DFT results

compound & system & functional & remark & result \\
\hline
SnO$_2$ (space group P42/mnm) with 1.56% of the O atoms replaced by F (8.6×10²⁰ cm⁻³) & periodic neutral impurities, r2SCAN lattice of the undoped host, spin-orbit coupling neglected & LAK on r2SCAN geometries & not checked against measurements & free-electron density normalized to the dopant density (n/N$_{dop}$) 1 \\
ZnO in the P63mc structure containing 8.8×10²⁰ germanium impurities per cubic centimeter on 2.08% of the zinc lattice positions & periodic neutral impurities, r2SCAN lattice of the undoped host, spin-orbit coupling neglected & LAK on r2SCAN geometries & not checked against measurements & free-electron density normalized to the dopant density (n/N$_{dop}$) 2 \\
4H-SiC (P63mc) with P on 0.781% of the Si sites (3.8×10²⁰ cm⁻³) & periodic array of neutral dopants, site beside 4 C (quasi-cubic), at the undoped r2SCAN lattice, site symmetry 3m, no spin-orbit coupling & r2SCAN & not checked against measurements; another form is close in energy, and other methods may prefer it & free-electron density normalized to the dopant density (n/N$_{dop}$) 1 \\
3C-SiC (F-43m) with Sb on 1.56% of the C sites (7.6×10²⁰ cm⁻³) & periodic array of neutral dopants, at the undoped r2SCAN lattice, no spin-orbit coupling & TASK on r2SCAN geometries & not checked against measurements & free-electron density normalized to the dopant density (n/N$_{dop}$) 1 \\
bromine-doped SnO$_2$ (space group P42/mnm) with 2.08% of the oxygen substituted (1.1×10²¹ dopant atoms/cm³) & periodic array of neutral dopants, at the undoped r2SCAN lattice, site symmetry m, no spin-orbit coupling & HSE06 on r2SCAN geometries & not checked against measurements; another form is close in energy, and other methods may prefer it & free-electron density normalized to the dopant density (n/N$_{dop}$) 1 \\
SnO2 (P42/mnm) with H on 1.04% of the O sites (5.7×10²⁰ cm⁻³) & periodic array of neutral dopants, at the undoped r2SCAN lattice, no spin-orbit coupling & r2SCAN & not checked against measurements & free-electron density normalized to the dopant density (n/N$_{dop}$) 1 \\
GaN in the P63mc structure containing 9.2×10²⁰ oxygen impurities per cubic centimeter on 2.08% of the nitrogen lattice positions & periodic neutral impurities, r2SCAN lattice of the undoped host, spin-orbit coupling neglected & LAK on r2SCAN geometries & not checked against measurements & free-electron density normalized to the dopant density (n/N$_{dop}$) 1 \\
InGaZnO4 (R3m) with Zr on 25% of the In sites (3.1×10²¹ cm⁻³) & crystal with Ga and Zn in separate layers, periodic array of neutral dopants, at the undoped r2SCAN lattice, no spin-orbit coupling & TASK on r2SCAN geometries & not checked against measurements & free-electron density normalized to the dopant density (n/N$_{dop}$) 1 \\
3C-SiC (F-43m) with Bi on 1.56% of the C sites (7.6×10²⁰ cm⁻³) & periodic array of neutral dopants, at the undoped r2SCAN lattice, no spin-orbit coupling & HSE06 on r2SCAN geometries & not checked against measurements & free-electron density normalized to the dopant density (n/N$_{dop}$) 1; calculated host E$_g$ without dopants 2.223 eV \\
Si (Fd-3m) with As on 3.12% of the Si sites (1.5×10²¹ cm⁻³) & periodic array of neutral dopants, at the undoped r2SCAN lattice, no spin-orbit coupling & HSE06 on r2SCAN geometries & not checked against measurements & free-electron density normalized to the dopant density (n/N$_{dop}$) 1; calculated host E$_g$ without dopants 1.142 eV \\
Ge (Fd-3m) substitutionally doped with 1.4×10²¹ cm⁻³ P (3.12 at.%) & periodically repeated neutral dopants, lattice constants fixed at the undoped r2SCAN values, no SOC, L-point conduction band edge & HSE06 on r2SCAN geometries & not checked against measurements & free-electron density normalized to the dopant density (n/N$_{dop}$) 1 \\
InP (space group F-43m) doped with Si to 1.2×10²¹ cm⁻³ (6.25% substitution of In) & periodically repeated neutral impurity, at the pure host's r2SCAN+rVV10 lattice constants, SOC not included & TASK on r2SCAN geometries & not checked against measurements & free-electron density normalized to the dopant density (n/N$_{dop}$) 1 \\